DFT-PBEsol run on monoclinic GeS4Sc2 (C2/m, No. 12) finished: average first-shell bond length around the S site = 2.609 angstrom